Computed values

hexagonal ScTiB$_{4}$ in No. 191 | r2SCAN | magnetic moment per atom: 0.00 Bohr magnetons per atom
orthorhombic Bi$_{2}$Sn$_{2}$O$_{7}$ in No. 19 | r2SCANh | electronic part of the relative permittivity (ε$_{el}$): 4.67 | lowest Γ-point optical vibrational wavenumber: 31 cm^-1 | highest optical phonon frequency for q → 0 including the nonanalytic term: 747 cm^-1
monoclinic Ti$_{5}$WO$_{13}$ in No. 5 | HSE06, of the electrons alone, at long wavelengths | n: 2.411 | optical anisotropy Δn: 0.114
RbCdAlTe3 in C2/c, temperature: 300 | Boltzmann equation in PET-MAD, on a structure that the potential relaxed and DFT didn't | directionally averaged lattice contribution to the thermal conductivity at room temperature (MLFF + BTE): 0.30 W m⁻¹ K⁻¹ | lattice contribution to the thermal conductivity at room temperature, maximum over all directions (Boltzmann transport, machine-learnt potential): 0.37 W m⁻¹ K⁻¹ | lowest principal lattice thermal conductivity (LTC) at room temperature from a phonon BTE calculation with a machine learning potential (MLP): 0.17 W m⁻¹ K⁻¹ | lattice thermal conductivity anisotropy ratio κ$_{max}$/κ$_{min}$ at room temperature (BTE, machine-learned potential): 2.21 | isotropic average of κ$_{l}$ at room temperature in the absence of isotopic disorder (MLFF-based Boltzmann transport calculation): 0.30 W m⁻¹ K⁻¹ | mean ratio of phonon linewidth to phonon frequency at room temperature from the Boltzmann equation with MLIP force constants: 6.38 %
LiThSb2 in I4/mmm | optB86b-vdW | ΔE$_{f}$: -0.75 eV/atom
monoclinic RuAsP$_{3}$ in No. 7 | HSE06 | theoretical smallest direct gap: 1.48 eV
tetragonal LuOBr in No. 129, temperature: 300 | Boltzmann equation in PET-MAD, on a structure that the potential relaxed and DFT didn't | directionally averaged lattice contribution to the thermal conductivity at room temperature (MLFF + BTE): 5.95 W m⁻¹ K⁻¹ | lattice contribution to the thermal conductivity at room temperature, maximum over all directions (Boltzmann transport, machine-learnt potential): 8.67 W m⁻¹ K⁻¹ | lowest principal lattice thermal conductivity (LTC) at room temperature from a phonon BTE calculation with a machine learning potential (MLP): 0.51 W m⁻¹ K⁻¹ | lattice thermal conductivity anisotropy ratio κ$_{max}$/κ$_{min}$ at room temperature (BTE, machine-learned potential): 17.15 | isotropic average of κ$_{l}$ at room temperature in the absence of isotopic disorder (MLFF-based Boltzmann transport calculation): 5.99 W m⁻¹ K⁻¹ | mean ratio of phonon linewidth to phonon frequency at room temperature from the Boltzmann equation with MLIP force constants: 1.70 %
orthorhombic Rh$_{2}$O$_{3}$ in No. 60 | r2SCAN | ΔE$_{f}$: -0.91 eV/atom; vs observed: Rh2O3 (phase not stated): formation enthalpy = -383 kJ/mol (298 K)
orthorhombic Cs$_{2}$Te$_{3}$ in No. 36 | PBEsol | theoretical band gap: 0.52 eV
rhombohedral ScAlBr$_{6}$ in No. 146 | r2SCAN+rVV10 | magnetic moment per atom: 0.00 Bohr magnetons per atom
monoclinic BaCaSiO$_{3}$(CN$_{2}$) in No. 9 | r2SCAN | B$_{0}$: 57 GPa
monoclinic CuGaF$_{4}$ in No. 14 | r2SCAN+D4 | ΔE$_{f}$: -2.28 eV/atom